Computed values

- α-cristobalite SiO₂(101) surface with 4.9 single silanol groups per nm², band of the Si-O stretch of O bonded to Ru and Si (mixed with the motion of the slab's own bonds; one mode per cell) at the reacting site after the step O-H* + Ru(EtCp)(dmpd) → O-Ru(dmpd)* + EtCpH (dmpd = 2,4-dimethylpentadienyl), lateral cell size 1.6 nm²: PBEsol (remark: the product may have lower forms) average bond length for the stretching mode 1.591 Å
- uncovered (100) face of copper, surface Cu atom (bonded to 8 Cu, and to N of the adsorbate; 0.2 Å above the adsorbate-free surface's top heavy atom; one of 2 alike) beside intact adsorbed SiMe2(NMe2)2, adsorption density 0.99 nm⁻²: r2SCAN ΔSCF on r2SCAN+rVV10 geometries (remark: its lab check passed, but had no case like this) Cu 2p3/2 BE (vs. E_F, one-point calibration to experiment) 932.39 eV, copper 2p3/2 core-electron binding energy shift (ΔCEBE) from the same level in the substrate -0.41 eV, initial-state contribution to the Cu 2p3/2 core-level shift relative to the substrate peak -0.62 eV, final-state relaxation term in BE(Cu 2p3/2) − BE(substrate Cu 2p3/2) 0.21 eV
- Ga_Si substitutional defect near the Si₃N₄/Al₀.₂₅Ga₀.₇₅N interface, polar-face model, 5.0 Å into the amorphous Si3N4 from interface 2, the N face, (000-1), of Al0.25Ga0.75N against Si3N4, at a site bonded to 4 N: r²SCAN (remark: one site in one model; the same calculation in HSE06 missed its lab check) defect transition level (0/-1) above E_V of Al₀.₂₅Ga₀.₇₅N 1.82 eV
- amorphous In-Ga-Zn oxide (In:Ga:Zn = 5:1:3), Zn atom (bonded to 5 O; 3.76 Å from the defect) at an O vacancy with one H 3.0 Å away (charge -1; as H on metal; the missing O was bonded to 1 Ga and 2 Zn; the metals nearest to the vacant site are Ga at 1.6 Å, Zn at 1.7 Å, Zn at 2.0 Å, Zn at 3.0 Å and Zn at 3.2 Å): r²SCAN (remark: such values missed their lab check; a learned potential made the glass; it may ionize in a larger cell; metals trap two of the electrons, and in HSE06 such forms are almost never as stable as charge +1) ⁶⁷Zn quadrupole coupling constant (C_Q) 19.2 MHz, asymmetry parameter of the nuclear quadrupole interaction 0.23
- AlN (P63mc), cleavage through a sheet of Zn on Al sites in the (10-10) plane, wurtzite structure, 1.62 Zn per nm² or 1 per 4 primitive cells of the plane, neutral cell, cut between atomic planes 1.79 Å apart, with Al and N outermost on both sides: HSE06 on r2SCAN geometries (remark: not checked against measurements; may depend on the slab's thickness) E_seg per Zn atom (bulk → relaxed cleavage surface, negative values weaken cohesion) -1.82 eV, relative shift of the relaxed separation work from the pure-crystal value -10.1 %, relaxed cleavage energy (sum over both faces) 4.20 J/m²
- amorphous In-Ga-Zn oxide (In:Ga:Zn = 10:1:1), H atom (neighbours Ga at 1.63 Å (which has 4 O); nearest O at 2.56 and 2.61 Å) at interstitial H (charge -1; as H on metal; nearest metals Ga at 1.6 Å, In at 2.9 Å, In at 3.1 Å, Zn at 3.2 Å and In at 3.3 Å): r²SCAN (remark: such values missed their lab check, which had only other elements; a learned potential made the glass; the structure isn't a minimum in HSE06; usually not the lowest form at this charge) ²H quadrupole coupling constant C_Q 0.059 MHz, asymmetry parameter of the nuclear quadrupole interaction 0.04
- hydroxylated monoclinic HfO₂(1̄11) surface (terminal OH 2.3 nm⁻², bridging OH 2.3 nm⁻²) after OH-to-Cl substitution of 3.1 nm⁻², recoil ejection of HfCl2 from the surface, one trajectory at a recoil energy of 18.42 eV, collective outward-normal kick to HfCl₂ including bridging ligands, 5 Hf-O and 3 Cl-Hf surface bonds, Hf 1.83 Å below the highest atom, 1.31 nm² cell, 0 K, departing species defined as the kicked atoms and any ligands hanging on them, excluding any that split off: r2SCAN molecular dynamics local magnetic moment of the ejected fragment (atomic spheres) at 152.8 fs 0.00 μ_B, local magnetic moment of the ejected fragment (atomic spheres) at 203.8 fs 0.00 μ_B, local magnetic moment of the ejected fragment (atomic spheres) at 268.3 fs 0.00 μ_B
- rutile germanium(IV) oxide, Hg replacing Ge, energetically preferred configuration in each charge state: HSE06 (remark: the supercell may bias an open shell's anisotropy; not checked against measurements) biaxial strain coefficient of the formation energy ((001) plane, tensile strain positive) in charge state -1, Fermi energy at the valence-band maximum -327 meV/%, strain coefficient of the formation energy for uniaxial stress along [100], tension positive, charge state q = -1, E_F = VBM -90 meV/%
- amorphous In-Ga oxide (In:Ga = 1:2), Ga atom (with a share of the trapped electrons; neighbours O at 1.85, 1.96 and 1.98 Å; nearest metal In at 2.73 Å; 2.54 Å from the defect) at interstitial H (charge -1; as a hydroxyl; nearest metals Ga at 2.4 Å, Ga at 2.5 Å, Ga at 2.5 Å, In at 2.9 Å and Ga at 3.2 Å): LAK ΔSCF on r2SCAN geometries (remark: not checked against measurements; a learned potential made the glass; metals trap two of the electrons, and in HSE06 such forms are almost never as stable as charge +1; without the cell's charged background, about 0.2 eV higher per unit of positive charge) Ga 2p core-level shift (CLS) from the mean Ga binding energy in the pristine film -0.85 eV
- amorphous Ga-Zn mixed oxide with a molar Ga-to-Zn ratio of 1:5, O atom (neighbours Zn at 1.95 Å (which has 4 O), Zn at 1.97 Å (4 O), Zn at 1.97 Å (4 O), Zn at 2.00 Å (4 O)), defect-free quenched configuration #2, spectral broadening 1 eV, measured ZnO peak used as the energy calibration standard: r2SCAN with half a core hole (remark: such values missed their lab check; a learned potential made the glass) rising-edge energy at 0.25 Mb in the O K-edge absorption spectrum 532.38 eV, absorption-weighted mean photon energy ⟨E⟩ at the O K edge from 528 to 548 eV 538.72 eV, location of the 1st of 2 maxima in the O K-edge absorption cross-section 536.7 eV, O K-edge absorption peak energy (2nd of 2 peaks) 540.1 eV
- bilayer of GaSe-type Ga2SSe (Se-Ga-Ga-S from the bottom) on ZrS2 sliding from AbC AbbA to AbC BccB stacking, stacking listed bottom to top, anions in uppercase, layers strained to a common in-plane lattice constant: HSE06-D3(BJ) on r2SCAN+rVV10 geometries (remark: not checked against measurements) change in the electrostatic potential discontinuity, top-side minus bottom-side vacuum -15.4 mV, half the magnitude of the change in 2D out-of-plane polarization on switching 0.068 pC/m
- elemental ruthenium (P6₃/mmc), ordered Ge-for-Ru substitution (1 per 16 Ru sites), neutral Ru₁₅Ge supercell, space group P6̄m2, uniaxial tension along [0001], all other stress components relaxed: r²SCAN (remark: run without spin, though a magnetic state lies lower at the highest stress) deformation energy ΔE at 1% strain in tension 2.0 meV atom⁻¹, deformation energy ΔE at 2.5% strain in tension 12.3 meV atom⁻¹, deformation energy ΔE at 5% strain in tension 46.5 meV atom⁻¹, deformation energy ΔE at 7.5% strain in tension 98.1 meV atom⁻¹, deformation energy ΔE at 8.8% strain in tension 128.9 meV atom⁻¹, deformation energy ΔE at 10% strain in tension 162.0 meV atom⁻¹
- amorphous oxide with a metal composition of In:Ga:Zn = 3:2:1, O atom (bonded to 2 In and 1 Ga; 2.32 Å from the defect) at interstitial H (charge -1; as H on metal; nearest metals Ga at 1.7 Å, Zn at 1.7 Å, Ga at 2.4 Å, In at 2.9 Å and In at 2.9 Å): r²SCAN (remark: not checked against measurements; a learned potential made the glass; usually not the lowest form at this charge; without the cell's charged background, about 0.2 eV higher per unit of positive charge; with the core hole its sign may differ) initial-state oxygen 1s core-electron binding energy minus its mean value in the film without defects -0.53 eV, O 1s BE shift (initial state only, same atom, defective minus pristine) -0.25 eV
- polar orthorhombic (Pca21) ZrO2 with Er on 6.25% of the cation sites and compensating vacancies on 1.56% of the O sites, clamped to the polar phase's (001) plane at 0% biaxial strain, in its own lowest orientation, one quasi-random Zr30Er2O63 cell: HSE06 on r2SCAN+rVV10 geometries (remark: not checked against measurements) relative energy with respect to the ferroelectric Pca2_1 film 0.0 meV per formula unit
- amorphous InGaZnO4 with 6.9 OH per nm², reaction O-H* + O-GaMe2* → (O)2GaMe* + CH4 (later ligand exchange; following O-H* + GaMe3 → O-GaMe2* + CH4; the grafted Ga is bonded to two O of the surface), 1.16 nm² cell: ωB97M-V//r2SCAN+rVV10 (remark: r2SCAN+rVV10 missed its lab check on barriers; one patch of a glass that a learned potential made; other bonds change too; the ligand first passes to the surface, so it's no direct exchange) activation energy (largest minimum-to-saddle rise) 1.61 eV, backward barrier, largest climb from a minimum to a saddle 1.09 eV
- 2H-MoTe2 (P63/mmc) with Br on 1.56% of the Te sites (4.1×10²⁰ cm⁻³), bulk layered crystal, periodic array of neutral dopants, at the undoped r2SCAN+rVV10 lattice, site symmetry 3m: r2SCAN on r2SCAN+rVV10 geometries (remark: not checked against measurements; another form is close in energy, and other methods may prefer it) spin-orbit correction to the Fermi energy measured from the conduction band minimum of the undoped host with rigid bands at the same electron density -0.002 eV
- Si0.5Ge0.5(100)-(2×1), with one Cl on each dimer atom, etch step (*Ge)(*Si)GeCl2 + Cl(g) → (*Si)GeCl3 + *Ge• (Cl• breaking the Ge-Ge back bond; once the site has reacted with 1 Cl2), at a site where one Ge atom starts bonded to Cl at 2.18, Cl at 2.27, Si at 2.44, Ge at 2.53 Å, 1.22 nm² cell: r2SCAN+rVV10 (remark: includes the strain of a crowded layer; one random arrangement of the alloy; the saddle may be that of another motion; without the halogen atom's spin-orbit coupling) ΔZPE of the transition state relative to the separated reactants 0.01 eV
- rutile TiO2 (P42/mnm), Co on Ti's site, net spin 4 μB at charge -1 and 3 μB at charge -2: DD-r2SCAN (remark: the spin is unsure; depends on the cell's size; such values missed their lab check) E_rel (q = -1, from the q = -2 geometry) 0.78 eV, Huang–Rhys factor S for relaxation in charge state -1 from the geometry of charge state -2 16, effective harmonic phonon energy of the q = -1 potential energy curve in the -1/-2 configuration coordinate diagram 40 meV, E_rel (q = -2, from the q = -1 geometry) 0.76 eV, Huang–Rhys factor S for relaxation in charge state -2 from the geometry of charge state -1 15, effective harmonic phonon energy of the q = -2 potential energy curve in the -1/-2 configuration coordinate diagram 40 meV
- reaction Si2H6* → 2 SiH3* on Co/Si-terminated CoSi(100) precovered with 8.5 Cl per nm², simulation cell of 1.17 nm² in the surface plane: r2SCAN+rVV10//rev-vdW-DF2 (remark: not checked against measurements; the surface itself rearranges; it may split as it lands; the slab's lower magnetic state isn't used) ΔE_r (each adsorbed species calculated separately) 0.04 eV
- reaction B(NCO)₃(g) + e⁻ → B(NCO)₂⁻(g) + NCO(g): CCSD(T)//ωB97X-D3(BJ) (remark: not checked against measurements) thermochemical threshold E_th(0 K) 4.32 eV
- Se-doped GaSb (F-43m, 5.5×10²⁰ cm⁻³, 3.12% of Sb sites substituted), periodically repeated neutral impurity, at the pure host's r2SCAN+rVV10 lattice constants, SOC not included: r²SCAN (remark: the same calculation in HSE06 missed its lab check) calculated band gap change of the undoped host at the same electron concentration in a jellium background 0.000 eV
- AlH(CH3)2 adsorbed on Al-terminated θ-CuAl2(001) precovered with 6.8 I per nm², 1.46 nm² cell: optB88-vdW//rev-vdW-DF2 (remark: the same calculation in rev-vdW-DF2 missed its lab check on clean surfaces; the surface itself rearranges; an adsorbed state may be short-lived; it binds differently on the clean surface) change in adsorption energy relative to the clean surface (positive = weaker binding) 0.37 eV
- Ta4N5 (I4/m), V migration by the interstitial mechanism: RPBE on r2SCAN geometries (remark: not checked against measurements) migration energy along [001] 4.70 eV, upper bound on the barrier to 3D long-range migration, E_m 5.00 eV, formation energy of the highest transition state for V migration, referenced to bulk V 5.24 eV
- AlF₃ on the Al-terminated (100) surface of NiAl: detailed balance with unit sticking on rev-vdW-DF2 (remark: this method missed its lab check on binding energies) log10 k_des(200 °C) in s⁻¹ -11.7, log10 k_des(300 °C) in s⁻¹ -6.8, log10 k_des(400 °C) in s⁻¹ -3.3
- BPSG dielectric containing three boron and two phosphorus atoms per 14 silicon atoms (represented by Si₂₈B₆P₄O₇₅), reaction P=O + H2 → P(H)-OH of one molecule with one P=O bond, one typical 1.45 Å bond, attacked P center with r_P–O = 1.45/1.56/1.56/1.58 Å, O of P=O coordinated by 1 P: rev-vdW-DF2 on r2SCAN+rVV10 geometries (remark: barely checked against measurements; the glass is a bond-switching model; probably about 0.2 eV too low, to judge by coupled cluster on molecules) barrier height ΔE‡ relative to the infinitely separated molecule and glass 2.13 eV, barrier to reaction from the molecule's energetically most favourable state beside the bond 1.78 eV
- amorphous oxide with a metal composition of In:Ga:Zn = 2:1:3, In atom (neighbours O at 2.07, 2.12, 2.12 and 2.19 Å; H at 1.77 Å; nearest metal Zn at 2.86 Å; 1.77 Å from the defect) at interstitial H (charge -1; as H on metal; nearest metals In at 1.8 Å, Zn at 2.4 Å, Zn at 2.5 Å, In at 2.8 Å and Zn at 3.0 Å): r²SCAN (remark: not checked against measurements; a learned potential made the glass; usually not the lowest form at this charge; without the cell's charged background, about 0.2 eV higher per unit of positive charge; with the core hole its sign may differ) initial-state indium 1s core-electron binding energy minus its mean value in the film without defects -0.20 eV, In 1s BE shift (initial state only, same atom, defective minus pristine) -0.52 eV
- amorphous oxide with a metal composition of In:Ga:Zn = 3:1:1, O atom (bonded to 3 In and 1 Zn; 3.71 Å from the defect) at interstitial H (charge +1; as a hydroxyl; nearest metals In at 2.6 Å, Ga at 2.7 Å, In at 2.7 Å, In at 2.9 Å and In at 3.0 Å): r²SCAN (remark: not checked against measurements; a learned potential made the glass; without the cell's charged background, about 0.2 eV higher per unit of positive charge; with the core hole its sign may differ) initial-state oxygen 1s core-electron binding energy minus its mean value in the film without defects 0.07 eV, O 1s BE shift (initial state only, same atom, defective minus pristine) 0.12 eV
- indium monophosphide (F4̄3m), ordered Sb-for-P substitution (1 per 8 P sites), charge-neutral In₈P₇Sb cell with F4̄3m symmetry, sheared on the (111) plane in the [112̄] direction, remaining stresses relaxed to zero: r²SCAN volumetric strain at a shear strain of 1.4% 0.0 %, volumetric strain at a shear strain of 3.5% 0.0 %, volumetric strain at a shear strain of 7% -0.1 %, volumetric strain at a shear strain of 10.5% -0.3 %, volumetric strain at a shear strain of 14% -0.6 %, volumetric strain at a shear strain of 17.5% -1.0 %
- a single W adatom on θ-TaN(0001), with a full layer of NH in the places of the next N: r2SCAN+rVV10 (remark: this method missed its lab check on barriers; the adatom is metastable, as it's lower once it enters or rearranges the surface; it may sink or react before it hops; it has partly or wholly broken a bond of the surface; the slab's magnetism may be an artefact; an idealized termination) lowest hopping diffusion barrier 2.093 eV
- Ge dangling bond with O_3 back-bonding and an added H, near the GeO₂-on-Ge(111) interface, 5.9 angstroms inside the GeO₂ (amorphous) from interface 2: HSE06 (remark: one site in one model) M_tot (spin) for charge state 0 0.00 μ_B
- the reaction RhH(PF3)4* → RhH(PF3)3* + PF3* on Rh(111) precovered with 5.7 NH per nm², 1.57 nm² cell: RPBE//rev-vdW-DF2 (remark: an adsorbed state may be short-lived; the reactant is unbound in this method, so this means little) E_a from the adsorbed reactant 0.15 eV
- 1T-hafnium(IV) sulfide, N at an interstitial site: HSE06 d_NN(N–S) at q = +1 1.62 Å, d_NN(N–S) at q = 0 1.65 Å, d_NN(N–S) at q = -1 1.69 Å